First-principles data

1. AuLaGe [P6₃mc], (0001) facet, slab: large: r²SCAN r²SCAN ΔE_ads(H) -1.01 eV
2. InLuO₃ [Ibca]: HSE06 computed band gap 3.64 eV
3. V₄Zn₂O₉ [P1̄]: r²SCAN+U mass density 5.26 g/cm^3, decomposition energy ΔEd (compound minus competing phases) 58 meV atom⁻¹
4. monoclinic disilver carbonate: r²SCAN formation energy -0.85 eV/atom [measured: formation enthalpy = -506 kJ/mol (298 K)]